Calculated properties

[PBEsol ΔSCF on r²SCAN+rVV10 geometries] bare, unpassivated (110) RuAl, surface Ru atom (bonded to H, 6 Al and 4 Ru, and to 2 Si of the adsorbate; 0.2 Å above the adsorbate-free surface's top heavy atom) beside reacted trisilylamine (split into H4NSi3 (on Al and Ru) and 5 × H (on Ru)), coverage 1.00 per nm² (remark: its lab check passed, but had no case like this; other products may be lower): core-level Ru 3d5/2 binding-energy shift (relative to the substrate's own line) = 0.48 eV